First-principles data

Within PET-OMAD-S (machine-learned potential), In2PAs (space group Pca21) is found to have an E_f of -0.10 eV atom⁻¹.
Within DFT-PBEsol, MoCo2Ni (space group No. 119) is found to have an E_f of -0.03 eV atom⁻¹.
Within LAK, Cd4SeS2Te (space group No. 8) (remark: doubtful: it includes the strain energy of another functional's geometry) is found to have an E_f of -0.79 eV atom⁻¹.
Within GAM, CuMn2S4 (space group No. 227) (remark: doubtful: it includes the strain energy of another functional's geometry) is found to have an E_f of -0.19 eV atom⁻¹.
Within DFT-r2SCAN, Co5Pd2Ni (space group No. 160) is found to have an E_f of 0.07 eV atom⁻¹.
Within MACE-MPA-0 (machine-learned potential), Fe5AlSi4 (space group No. 123) is found to have an E_f of -0.50 eV atom⁻¹.
BaSbAsO6 (space group No. 149) was studied in DFT (LDA) (remark: doubtful: it includes the strain energy of another functional's geometry), where its E_f equals -2.02 eV atom⁻¹.
Within MACE-MPA-0 (machine-learned potential), Hf3Cd2HgGa6 (space group No. 12) is found to have an E_f of -0.26 eV atom⁻¹.
Zr3Te2Se (space group No. 63) was studied in PET-OMat-S (machine-learned potential), where its E_f equals -0.96 eV atom⁻¹.
Within MACE-MPA-0 (machine-learned potential), Mg8Ni5PdCu2 (space group P2/m) is found to have an E_f of -0.20 eV atom⁻¹.
Mo2S2SeTe (space group No. 12) was studied in optB86b-vdW (remark: doubtful: it includes the strain energy of another functional's geometry), where its E_f equals -0.74 eV atom⁻¹.
Ba2MgBi2 (space group No. 36) was studied in PET-MAD-S 1.6 (machine-learned potential), where its E_f equals -1.03 eV atom⁻¹.